r2SCAN gives Mg6 Sb1 Sn2 (P-3m1) a ρ of 3.59 g/cc, an E_hull (compound itself excluded from the hull) of 64 meV atom⁻¹, a cohesive energy (E_coh) of 2.39 eV atom⁻¹ and a total DOS at the Fermi energy of 0.28 per eV per atom. r2SCAN gives Bi2 F2 La1 S4 Sr1 (P4mm) a ρ of 6.04 g/cc, an E_hull (compound itself excluded from the hull) of 47 meV atom⁻¹ and a total DOS at the Fermi energy of 0.24 per eV per atom.